- HgCd4S5 (R3m), (11-20) slab: DFT-r2SCAN (remark: on (11−20), next to Cd and S) r2SCAN E_act for H2_ads dissociation 1.08 eV, kinetic barrier to dissociative adsorption of H2 gas with the r2SCAN meta-GGA 1.01 eV, dissociative chemisorption energy of H2 with fragments on neighbouring sites at the r²SCAN level 0.66 eV, r2SCAN TS energy for H2 dissociation relative to the gas-phase molecule and clean surface 1.01 eV